DFT results

A (100)-oriented surface of calcium wolframate (CaWO<sub>4</sub>) (I4<sub>1</sub>/amd) (7.4 Å thick) was studied in r²SCAN, where its VBM depth below vacuum equals 7.9 eV.
Within rVV10, SbSeO (C2) is found to have a lowest zone-center optical phonon frequency (negative if imaginary) of 59.36 cm⁻¹.
Within r²SCAN, Ca<sub>2</sub>MnN<sub>3</sub> (P-1) (remark: doubtful) is found to have a cell volume per atom of 13 A^3/atom.
Within HSE06, substitutional sulfur on the selenium site (site 1 of 4) in Zn<sub>3</sub>In<sub>2</sub>Se<sub>6</sub> (R3) (1 of 18 replaced) (remark: doubtful: it includes the strain energy of another functional's geometry) is found to have a substitution energy of 0.0 eV.
ZrNbRuC(11-20) surface (P-6m2) (7.8 Å thick) was studied in r²SCAN, where its work function φ equals 3.5 eV.
SrIr<sub>4</sub>Ga<sub>2</sub>Ge<sub>4</sub> (I-42m) was studied in SevenNet-0 (machine-learned potential), where its Hill-averaged shear modulus G<sub>H</sub> equals 29.02 GPa, its Hill-averaged Young's modulus equals 81.39 GPa, its single-crystal elastic constant C11 equals 171.2 GPa, its single-crystal elastic constant C12 equals 108.6 GPa, its single-crystal elastic constant C13 equals 125.6 GPa and its single-crystal elastic constant C33 equals 197.3 GPa.
Substitutional cadmium on the aluminum site (5-fold site) in BaAl<sub>4</sub> (I4/mmm) (doped at 1 in 20, biaxially strained by -1.5% in the (001) plane) was studied in PBEsol, where its lattice parameter along the a axis equals 4.442 angstrom, its length of lattice vector c equals 11.47 angstrom, its doped-site bond distance d<sub>avg</sub>, averaged over the 5 nearest neighbours equals 2.734 angstrom and its change in cell volume per atom equals 0.915 %.
Within HSE06, substitutional gold on the tin site in kesterite copper zinc tin selenide (1 of 5 replaced) is found to have a calculated largest spacing between adjacent energy levels near the Fermi level of 0.484 eV and a calculated gap between the highest occupied and lowest unoccupied levels of 0.000 eV. Measurements on undoped Cu2ZnSnSe4 (kesterite, I-4) find a band gap of 1.05 eV (direct, at zone centre, diffuse reflectance and transmission).